Computed values

| Compound | Space group | System | Theory | Remark | Change of the net moment by a vacancy [μB] |
|---|---|---|---|---|---|
| monoclinic AlNbO4 | C2/m | neutral O vacancy | DFT-HSE06 | - | 0.00 |
| ordered GeSe$_{0.5}$S$_{0.5}$ | P2$_1$/m | neutral missing Ge atom | r2SCAN+rVV10 | - | 0.00 |
| monoclinic SrLaMgRuO6 | #7 | neutral oxygen vacancy (V_{O}) | DFT-r2SCAN | - | 1.92 |
| ZnInAsSe | R3m | neutral missing In atom | r2SCAN+rVV10 | - | 0.00 |
| Na$_4$SiO$_4$ | P-1 | neutral missing Si atom | r2SCAN+rVV10 | - | 0.00 |
| TiNi$_2$Rh | P4/mmm | neutral missing Ti atom | DFT-r2SCAN | - | 2.31 |
| Y$_4$Ge$_2$N | I4/mmm | neutral missing N atom | DFT-r2SCAN | - | 0.00 |
| CuSi | Immm | neutral missing Cu atom | DFT-r2SCAN | - | 0.00 |
| In$_4$AsSe$_3$ | I4/mmm | neutral missing In atom | r2SCAN+rVV10 | - | 0.00 |
| Ge$_5$As$_2$Te$_8$ | P-3m1 | neutral missing Te atom | r2SCAN+rVV10 | - | 0.00 |
| Tb$_3$Pt$_4$Ga$_4$ | Immm | neutral missing Tb atom | DFT-r2SCAN | 4f moments left out | 0.00 |
| KNa$_2$FeO$_3$ | Pnma | neutral missing O atom | r2SCAN+U | - | 0.00 |
| SrGeTeO$_6$ | P312 | neutral missing O atom | DFT-r2SCAN | - | 0.00 |
| ZnBe3Te4 | P-43m | neutral Te vacancy | r2SCAN+rVV10 | - | 0.00 |
| Cd$_3$Te$_2$S | Fdd2 | neutral missing Cd atom | r2SCAN+rVV10 | - | 0.00 |
| LaPdGa | Pnma | neutral missing Ga atom | DFT-r2SCAN | - | 0.00 |
| AgHg$_2$GaSe$_4$ | I-42m | neutral missing Se atom | r2SCAN+rVV10 | - | 0.00 |
| HfRh$_2$Sn$_2$ | Pmmn | neutral missing Hf atom | DFT-r2SCAN | - | 0.87 |
| V$_4$GaC$_3$ | P6$_3$/mmc | neutral missing Ga atom | DFT-r2SCAN | - | 0.00 |
| AgMgGaSe$_3$ | Cm | neutral missing Ga atom | r2SCAN+rVV10 | unsure | 0.00 |
| ordered CuIn$_{0.5}$Al$_{0.5}$Te$_2$ | I-4 | neutral missing Cu atom | r2SCAN+rVV10 | - | 0.00 |
| NiSiO3 | C2/c | neutral Ni vacancy | r2SCAN+U | - | 0.63 |
| YCr(BO3)2 | R-3 | neutral O vacancy | r2SCAN+U | - | 0.00 |
| NaNb$_3$O$_8$ | Ibam | neutral missing O atom | DFT-r2SCAN | - | 0.00 |